Simulation summary

When cubic MnNiSn (space group F-43m) is calculated with r2SCAN, the largest atomic moment is 3.83 μB, the magnetisation is 0.85 T, the size of the spin polarisation at Fermi level is 17 % and the lead of parallel spins over the best other order is 86 meV per magnetic atom.